Simulation summary

[r2SCAN] Si (Fd-3m, #227), (111) cleavage with As replacing Si atoms at the fracture plane, As on the relaxed fracture surface, cleaved across a 2.36 Å interplanar gap, 7.8 As atoms/nm² in the plane (1 per primitive planar cell), neutral supercell: QTAIM atomic charge q(As) = -0.69 e, minimum As-Si distance = 2.445 Å, height h_As above the highest host surface atom = 1.02 Å, atomic magnetic moment of arsenic = 0.00 Bohr magnetons
[r2SCAN] zinc blende GaAs, complex of an As-on-Ga antisite and substitutional Zn on the Ga site (AsGa–ZnGa), in the q = +1 charge state: Bader atomic charge at a single As site (distance to defect centre: 1.4 Å) = -0.41 e, Bader atomic charge at a single As site (distance to defect centre: 2.0 Å) = 0.07 e, mean net Bader charge of 2 arsenic atoms located 3.2 Å from the center of the defect (algebraically lower of 2 site types there) = -0.67 e, mean Bader charge on the 2 As atoms in the higher-valued of 2 groups at 3.2 Å from the defect centre = -0.43 e, avg. Bader charge (4 Ga sites, 3.5 Å from defect center) = 0.66 e, Bader atomic charge at a single As site (distance to defect centre: 4.2 Å) = -0.67 e